According to r2SCAN+rVV10, bis(cyclopentadienyl)cobalt adsorbed on a full inhibitor layer of butanethiol (bound by BuSH → C4H9S* + ½ H2; 5.7 per nm²) on bare Ru(0001) (1.57 nm² cell) has a min. d(H···H) between adsorbate and inhibitor of 2.32 Å, an elevation of the precursor's Co above the highest non-hydrogen atom of the undisturbed layer of 3.1 Å and a q_Bader of the adsorbed molecule of 0.02 e.
At the r2SCAN+rVV10 level, tetrakis(dimethylamido)hafnium adsorbed on a full inhibitor layer of octylphosphonic acid (bound by OctPO3H2 → PC8H18O3* + ½ H2; 5.4 per nm²) on bare (110) face of tungsten (1.48 nm² surface unit cell) shows a min. d(H···H) between adsorbate and inhibitor of 2.20 Å, an elevation of the precursor's Hf above the highest non-hydrogen atom of the undisturbed layer of 3.0 Å and a q_Bader of the adsorbed molecule of 0.01 e.
At the r2SCAN+rVV10 level, tetrakis(dimethylamido)hafnium adsorbed on a full inhibitor layer of octylphosphonic acid (bound by OctPO3H2 + OH* → PC8H17O3* + H* + H2O; 5.0 per nm²) on non-crystalline HfO2 with 6.7 surface OH groups per square nanometer (1.19 nm² surface unit cell) (remark: one patch of a glass that a learned potential made; the reference layer relaxed to a lower form) shows a min. d(H···H) between adsorbate and inhibitor of 2.25 Å, an elevation of the precursor's Hf above the highest non-hydrogen atom of the undisturbed layer of 2.3 Å and a q_Bader of the adsorbed molecule of 0.02 e.
At the r2SCAN+rVV10 level, bis(ethylcyclopentadienyl)ruthenium adsorbed on a full inhibitor layer of butanoic acid (bound by nPrCOOH → C4H7O2* + ½ H2; 6.1 per nm²) on bare Cu(111) (1.48 nm² cell) shows a min. d(H···H) between adsorbate and inhibitor of 2.31 Å, an elevation of the precursor's Ru above the highest non-hydrogen atom of the undisturbed layer of 4.0 Å and a q_Bader of the adsorbed molecule of 0.00 e.